DFT results

compound  space group  functional  volume [Å3/atom]
Pb7SSe4Te2  R-3m  PET-OMat-S (machine-learned potential)  31